First-principles data

TaNbCo6 (Fm-3m) (+2% biaxial strain in the (110) plane) was studied in DFT (PBEsol), where its resistivity at 300 K equals 13.2 μΩ cm.

MgZnSeS (P1, triclinic) (+2.4% (001) biaxial strain, out-of-plane dimension fixed) was studied in B3LYP, where its calculated band gap equals 3.11 eV.

Within DFT (r2SCAN), BaSr2CaSe4 (P2/m, monoclinic) (under uniaxial strain of -3% in the [100] direction) is found to have an energy relative to the unstrained cell of 5.472 meV/atom and a uniaxial stress, positive in tension of -1.837 GPa.

Within DFT (PBEsol), Pd4Zn3Al (I4/mmm, tetragonal) is found to have a lowest optical phonon at the zone centre (negative if imaginary) of 85.94 cm⁻¹.

WMoO6 (R3m) (at 2 GPa) was studied in N12, where its volume equals 13.7 Å³/atom.

Within DFT (PBEsol), ZnGaAlSO3 (P1, triclinic) is found to have a shear modulus (Hill average) of 38.13 GPa, a Young's modulus (Hill average) of 99.93 GPa, a highest zone-centre vibration of the computed cell of 721.4 cm⁻¹, an energy of mixing from ZnGaAlS4 and ZnGaAlO4 in the I-4 structure of 19.24 meV/atom, a Poisson's ratio (Hill average) of 0.310 and a longitudinal speed of sound in a polycrystal of 5.835 km/s.

Within DFT (r2SCAN), ordered PbSe0.25Te0.75 (P4/mmm, tetragonal) (remark: without LO-TO splitting) is found to have a highest zone-center phonon of 114 cm-1.

Within MACE-MPA-0 (machine-learned potential), MnGaSn (I4mm) (remark: not the ground state; doubtful: it relaxed to a cell whose proportions differ from the given one's by over 8%) is found to have a shear modulus (Hill average) of 15.30 GPa, a Young's modulus (Hill average) of 41.98 GPa, an elastic constant C11 of 64.99 GPa, an elastic constant C12 of 53.50 GPa, an elastic constant C13 of 45.81 GPa and an elastic constant C33 of 72.58 GPa.

Ca6SnPbNF (F-43m, cubic) was studied in SevenNet-0 (machine-learned potential), where its formation energy equals -1.24 eV/atom.

Within SevenNet-l3i5 (machine-learned potential), NbRhNi2 (P4/mmm) is found to have a bulk modulus of 229 GPa.

Within DFT (PBEsol), Cd3Zn2S4Se (R3m, rhombohedral) is found to have a bulk modulus of 63 GPa.

NaBrF2 (P63/mmc, hexagonal) (under uniaxial strain of -1% in the [0001] direction) was studied in BEEF-vdW, where its calculated band gap equals 1.63 eV.

Fe6CoNi2Si3 (Imm2, orthorhombic) was studied in DFT (r2SCAN), where its density equals 7.462 g/cm³, its mean distance to the nearest neighbour equals 2.412 Å, its lattice constant a equals 3.968 Å, its lattice constant b equals 11.90 Å, its lattice constant c equals 5.615 Å and its mean distance from Co to its 8 nearest neighbours equals 2.408 Å.

Ag3TaSSe3 (R3m, rhombohedral) (-0.75% (0001) biaxial strain) was studied in HSE06+BSE, where its binding energy of the lowest direct exciton equals 0.640 eV and its energy of the lowest bright exciton equals 2.520 eV.

Within MACE-MPA-0 (machine-learned potential), Sr2Au3Ge (R-3m, rhombohedral) (+1.5% (0001) biaxial strain) (remark: without LO-TO splitting) is found to have a highest zone-center phonon of 123 cm-1.

Within DFT (PBEsol), RbAg2Cl3 (Immm, orthorhombic) is found to have a volume of 25.8 Å³/atom.